First-principles data

According to HSE06 on r²SCAN geometries, a Ga atom (bonded to 4 O; 3.12 Å from the defect) at interstitial H (charge -1; as a hydroxyl; nearest metals Zn at 2.3 Å, Ga at 2.3 Å, Ga at 2.5 Å, Ga at 2.6 Å and Zn at 2.9 Å) in amorphous InGaZnO<sub>4</sub> (a-InGaZnO<sub>4</sub>) (remark: such values missed their lab check; a learned potential made the glass; it may ionize in a larger cell; metals trap two of the electrons, and in HSE06 such forms are almost never as stable as charge +1; the sign means little, as η is near 1) has a ⁷¹Ga quadrupolar coupling constant C_Q of 9.2 MHz.
At the rev-vdW-DF2//r²SCAN+rVV10 level, the reaction O-[C3H9Si]* + Ru(acac)2(CO)2 → O-Ru(acac)(CO)2* + [C3H9Si]acac (Ru(acac)2(CO)2 = bis(acetylacetonato)dicarbonylruthenium) at a full inhibitor layer of (dimethylamino)trimethylsilane (bound by SiMe3(NMe2) + H* → SiC3H9* + C2H7N; 2.8 per nm²), less one molecule per cell, on amorphous SiO2 with 4.1 OH per nm² (1.45 nm² cell) (remark: not checked against measurements; a higher saddle may lie on the way; one patch of a glass that a learned potential made; the slab has a lower form) shows a transition-state energy relative to the separated reactants of 2.56 eV.
According to r2SCAN, Ru at the Ir Σ11 (113) symmetric tilt GB with [1-10] tilt axis (fcc) (area per solute atom of 0.86 nm²) (remark: only its sign was checked against measurements) has a Δ(2γ_int) per solute atom in the Rice-Wang model, solute at its most stable site on either fracture surface (negative = embrittling) of -0.04 eV and a W<sub>sep</sub>(segregated) − W<sub>sep</sub>(clean), solute at the lowest-energy site on either fracture surface of -0.01 J/m2.
According to harmonic transition-state theory on r²SCAN+rVV10//rev-vdW-DF2, the reaction RuO4* → RuO3* + O* on Al-terminated RuAl(100) precovered with 2.8 CH3 per nm² (lateral cell area: 1.07 nm²) (remark: the same calculation in rev-vdW-DF2 missed its lab check on clean surfaces' barriers; the barrier may be too high, as the path starts above the reactants' lowest state; may be too fast, as any rise to the separated fragments isn't counted) has a log10(reaction probability per collision from the gas) at 300 °C, site blocking by the layer ignored of 0.0.
According to HSE06-D3(BJ)//r²SCAN+rVV10, the reaction Si-H* + ZrCl4 → Si-Cl* + ZrHCl3 (ligand's swap with surface hydrogen) on Si(100)-(2×1):H (one H per dimer atom) (lateral cell size 1.18 nm²) (remark: its k-points omit Γ, so the gap may be too wide) has a calculated pre-reaction bandgap of the thin slab with surface states included of 2.12 eV, an E<sub>HOMO</sub> − E<sub>vac</sub> of the slab before the reaction step of -5.50 eV, an energy of the slab's lowest unoccupied state relative to the vacuum level before reaction of -3.38 eV, a calculated gap between the highest occupied and lowest unoccupied levels of the thin slab at the transition state (surface states included) of 2.10 eV, a calculated thin-slab E<sub>g</sub> including surface states after reaction and desorption of any gaseous byproduct of 2.10 eV and a vacuum-aligned highest occupied eigenvalue of the slab in the final state without any gas-phase product of -5.72 eV.
At the r²SCAN ΔSCF on r²SCAN+rVV10 geometries level, a C atom (in C6H17HfN2O; bonded to 3 H and C; one of 2 alike) of the adsorbed product of the step O-Hf(NEtMe)3* + H2O → O-Hf(NEtMe)2(OH)* + HNEtMe (earlier: Hf(NEtMe)4 binds at O-H and loses NEtMe as HNEtMe) on hydroxylated α-Al<sub>2</sub>O<sub>3</sub>(0001) surface with 15.3 bridging OH groups per nm² (adsorbed at a surface density of 0.73 × 10¹⁴ per cm²) (remark: not checked against measurements; the product may have lower forms) shows a shift in C 1s binding energy from that of C bonded to 3 H and another C in tetrakis(ethylmethylamino)hafnium vapour of -1.35 eV, an initial-state part of the C 1s shift (relative to C bonded to 3 H and C in gaseous Hf(NEtMe)4) of -0.59 eV and a final-state (screening) part of the C 1s shift (relative to C bonded to 3 H and C in gaseous Hf(NEtMe)4) of -0.76 eV.
According to r²SCAN+rVV10, a free-standing (001) film of 6 cation layers cut from antipolar orthorhombic (Pbca) HfO2 (indexed on a 10.0 × 5.2 × 5.0 Å cell, with 5 H2O taken up on each face per 52 Å² cell) (remark: not checked against measurements) has a mean cation–anion bond length in cation layer 1 (numbered from the surface, average of the two faces) of 2.120 Å, a mean cation–anion bond length in cation layer 2 (numbered from the surface, average of the two faces) of 2.131 Å and a mean cation–anion bond length in cation layer 3 (numbered from the surface, average of the two faces) of 2.134 Å.
According to RPBE ΔSCF on r²SCAN+rVV10 geometries, a Ru atom (in C7H9Ru; bonded to 5 C, and to O and 4 Ru of the surface) of the adsorbed product of the step Ru(EtCp)2 → Ru(EtCp)* + EtCp* on Ru(0001)-p(2×2)-O (θ = 1/4, hcp sites) (adsorbed at a surface density of 0.99 × 10¹⁴ per cm²) (remark: not checked against measurements; the product may have lower forms; less sure for a transition metal in a compound) has a core-level Ru 3d5/2 binding-energy shift (relative to Ru bonded to 10 C in gaseous Ru(EtCp)2, after adding the adsorbate-free surface's work function) of -0.43 eV.